{"compound": "a-Ga-Zn-O (cation ratio Ga:Zn = 1:1)", "system": "O atom (bonded to 1 Ga and 3 Zn; 3.04 Å from the defect) at an O vacancy (charge 0; the missing O was bonded to 1 Ga and 2 Zn; nearest metals Ga at 1.5 Å, Zn at 1.6 Å, Zn at 1.7 Å, Zn at 3.5 Å and Zn at 3.6 Å)", "method": "r2SCAN", "remark": "not checked against measurements; a learned potential made the glass; with the core hole its sign may differ", "initial-state chemical shift of the O 1s binding energy from its mean in the defect-free film [eV]": 0.09, "O 1s binding energy shift in the initial-state approximation, relative to the same atom without the defect [eV]": 0.07}